Task: estimate the PBEsol on HSE06 geometries result for the N-Si pair (N_O–Si_In) in bixbyite In2O3 (defect charge +3, S = 1/2, In position (6 × O, d_avg = 2.19 Å), ~C1 point symmetry).
Answer: total spin population on the In atoms 0.02 electrons, total spin population on the N atoms 0.65 electrons, total spin population on the O atoms 0.32 electrons and total spin population on the Si atoms 0.00 electrons